* vacuum-separated HfO2 (111) slab containing 5 cation planes and constructed from the non-centrosymmetric orthorhombic structure (space group Pca2_1), P ∥ c, 1 O²⁻ adion on the positive face and 1 O²⁻ vacancy on the negative face per 45 Å² cell: r2SCAN+rVV10 (remark: not checked against measurements; includes the effect of the field from its faces' net charge) surface excess stress per side of the slab, parallel to the 7.11 Å cell axis (negative if compressive) 5.80 N/m, excess shear stress abs(σ12) per slab surface (axis 1 along the 7.11 Å lattice vector) 0.35 N/m